Computed values

compound & space group & functional & magnetization M [Bohr magnetons per atom] \\
\hline
Sc$_{2}$TiGaN & P4/mmm & r²SCAN & 0.00 \\